{"compound": "CaF2", "system": "(010)-oriented slab, thickness ≈ 7 Å, Cl substituted for the outermost F", "method": "PBEsol+D3(BJ)", "E_vac − E_VBM [eV]": 8.02}
{"compound": "CsCl-type RhMn (110)", "system": "d_slab = 12.7 Å", "method": "PBEsol", "density of states N(E) averaged over approximately EF ± 0.2 eV [states/eV per atom]": 0.962, "spin polarization near the Fermi level [%]": 46.10, "maximum local spin moment [μB]": 3.640}
{"compound": "BiSbS3", "system": "two-dimensional structure", "method": "PBE", "mean nearest-neighbour distance [Å]": 2.581, "thickness d from the bottommost to the topmost atom [Å]": 5.300, "cell length a [Å]": 3.953, "b lattice parameter [Å]": 10.72, "average distance between Sb and its 3 nearest neighbours [Å]": 2.602, "average distance between Bi and its 3 nearest neighbours [Å]": 2.675}
{"compound": "ferroelectric orthorhombic ZrO2 (100)", "system": "d_slab = 5.3 Å", "method": "RPBE", "remark": "doubtful: it includes the strain energy of another functional's geometry", "surface formation energy [J/m^2]": 0.83, "measured": "ZrO2 (monoclinic, P21/c): mean surface energy = 3.4 J/m² (surface enthalpy, anhydrous surface, averaged over facets, calorimetry on nanoparticles)"}
{"compound": "monoclinic ZrHfCs4IBr11", "space_group": "Cm", "method": "PBEsol", "hole effective mass (harmonic mean over directions) [m₀]": 1.024, "mixing enthalpy with respect to R-3m Cs4HfZrI12 and R-3m Cs4HfZrBr12 [meV/atom]": 2.778}
{"compound": "orthorhombic RuSeTe", "space_group": "Pmn2_1", "system": "neutral interstitial Se (Se_i), 24-atom host supercell", "method": "HSE06@PBE", "calculated widest DOS gap near the Fermi level EF [eV]": 0.819, "calculated E_LUMO − E_HOMO [eV]": 0.819}
{"compound": "monoclinic ordered Sn0.1Si0.4Ge0.5", "space_group": "Cm", "system": "substitutional B on the Si site (B_Si) (site 4 of 4), sublattice concentration 1/12", "method": "r²SCAN", "cell length a [Å]": 13.15, "b lattice parameter [Å]": 3.945, "unit-cell parameter c [Å]": 9.703, "average distance from the dopant site to its 4 nearest neighbors [Å]": 2.143, "volumetric strain based on volume per atom [%]": -2.768}
{"compound": "WSe2", "system": "two-dimensional structure", "method": "PBEsol", "cell length a [Å]": 3.270, "mean nearest-neighbour distance [Å]": 2.523, "thickness d from the bottommost to the topmost atom [Å]": 3.346, "average distance between Se and its 3 nearest neighbours [Å]": 2.523}
{"compound": "CuBrI", "space_group": "P-4m2", "system": "Te substituting for Br, 1 in 8", "method": "PBE", "remark": "doubtful: it includes the strain energy of another functional's geometry", "substitution energy E_sub [eV]": 1.20}
{"compound": "monoclinic SnAlY2Si2", "space_group": "C2/m", "method": "PBEsol", "cell volume per atom [Å^3/atom]": 20.5}
{"compound": "monoclinic ordered KCl0.8I0.2", "space_group": "C2/m", "method": "r²SCAN", "cell length a [Å]": 7.894, "b lattice parameter [Å]": 4.557, "unit-cell parameter c [Å]": 18.82}
{"compound": "tetragonal TaSi2 (001)", "space_group": "I4/mmm", "system": "d_slab = 16.3 Å", "method": "PBE", "density of states N(E) averaged over approximately EF ± 0.2 eV [states/eV per atom]": 0.299}
{"compound": "ZrGe2SiO8", "space_group": "Pm", "method": "PBE0@PBE", "calculated E_gap [eV]": 4.23}
{"compound": "HfO2", "space_group": "P42/nmc", "system": "(100) surface, 8.8 Å film", "method": "HSE06@PBE", "calculated minimum direct band gap [eV]": 4.914, "measured": "bulk HfO2 (phase not stated): smallest direct gap = 5.9 eV"}
{"compound": "tetragonal Sn2TiZrBa4O12", "space_group": "I4/mmm", "method": "PBEsol", "cell volume per atom [Å^3/atom]": 13.9}
{"compound": "tetragonal ordered AlAs0.5P0.5", "space_group": "P-4m2", "system": "neutral As vacancy defect (v_As), 32-atom supercell, referenced to the pure elements", "method": "MACE-MPA-0 (machine-learned potential)", "E_form [eV]": 3.29}
{"compound": "trigonal GeSi5C6", "space_group": "P3m1", "system": "substitutional B on the C site (B_C) (site 6 of 6), sublattice concentration 1/24", "method": "PBE", "cell length a [Å]": 3.127, "unit-cell parameter c [Å]": 15.39, "average distance from the dopant site to its 4 nearest neighbors [Å]": 1.971, "volumetric strain based on volume per atom [%]": 0.819}
{"compound": "TiMo5", "space_group": "P2/m", "method": "PBE", "density of states N(E) averaged over approximately EF ± 0.2 eV [states/eV per atom]": 0.624}
{"compound": "MoWO6", "space_group": "Amm2", "method": "r²SCAN", "modulus of rigidity (Hill average) [GPa]": 59.78, "E_Hill [GPa]": 155.5, "νH": 0.300, "vL (polycrystal) [km/s]": 6.154, "transverse acoustic velocity vT in polycrystalline form [km/s]": 3.287, "θD from elastic constants [K]": 452.5}
{"compound": "fluorite-type LuH2", "system": "neutral interstitial C atom (C_i), 24-atom cell, H-rich growth conditions", "method": "PET-MAD-S 1.6 (machine-learned potential)", "E_form [eV]": 1.03}
{"compound": "TaOs2Al", "space_group": "Fm-3m", "method": "PBE", "remark": "doubtful: it includes the strain energy of another functional's geometry", "ΔEf [eV per atom]": -0.54}
{"compound": "orthorhombic Sn8AuPt", "space_group": "C222", "method": "PBE", "remark": "doubtful: it includes the strain energy of another functional's geometry", "ΔEf [eV per atom]": -0.15}
{"compound": "orthorhombic WP2 (010)", "system": "d_slab = 11.1 Å", "method": "BLYP", "density of states N(E) averaged over approximately EF ± 0.2 eV [states/eV per atom]": 0.381}
{"compound": "chalcopyrite InLiTe2", "method": "HSE06", "calculated E_gap [eV]": 2.31, "measured": "band gap = 1.46 eV (chalcopyrite)"}
{"compound": "rhombohedral ZnHg2Cd2Te5", "space_group": "R3m", "system": "substitutional Sb on the Te site (Sb_Te) (site 1 of 5), with 6.67% antimony", "method": "r²SCAN", "cell length a [Å]": 4.569, "unit-cell parameter c [Å]": 56.15, "average distance from the dopant site to its 4 nearest neighbors [Å]": 2.666, "volumetric strain based on volume per atom [%]": -0.490}
{"compound": "bcc W", "system": "neutral interstitial H atom (H_i), 32-atom host supercell", "method": "revTPSS", "density of states N(E) averaged over approximately EF ± 0.4 eV [states/eV per atom]": 0.466}
{"compound": "rhombohedral WTiCP", "space_group": "R3m", "method": "PBEsol", "density of states N(E) averaged over approximately EF ± 0.2 eV [states/eV per atom]": 0.523, "average Fermi velocity [10⁵ m/s]": 3.915}
{"compound": "AgInSe2", "space_group": "P4/nmm", "system": "(100) surface, 3.9 Å film", "method": "PET-MAD-S 1.6 (machine-learned potential)", "surface formation energy [J/m^2]": 0.10}
{"compound": "monoclinic Si2CGe", "space_group": "Cm", "method": "GFN1-xTB (tight binding)", "density of states N(E) averaged over approximately EF ± 0.4 eV [states/eV per atom]": 0.064}
{"compound": "tetragonal GaZr2 (101)", "space_group": "I4/mcm", "system": "d_slab = 10.5 Å", "method": "LDA", "density of states N(E) averaged over approximately EF ± 0.2 eV [states/eV per atom]": 1.015}
{"compound": "orthorhombic NiTiGe2", "space_group": "Pmn2_1", "method": "PET-OMat-S (machine-learned potential)", "modulus of rigidity (Hill average) [GPa]": 32.69, "E_Hill [GPa]": 89.37, "νH": 0.367, "vL (polycrystal) [km/s]": 4.713, "transverse acoustic velocity vT in polycrystalline form [km/s]": 2.162, "θD from elastic constants [K]": 294.5}
{"compound": "rhombohedral BiNaS2", "space_group": "R-3m", "method": "PBEsol", "cell length a [Å]": 4.013, "unit-cell parameter c [Å]": 20.16, "density ρ [g/cm^3]": 5.245, "mean nearest-neighbour distance [Å]": 2.841, "shortest nearest-neighbor distance [Å]": 2.819}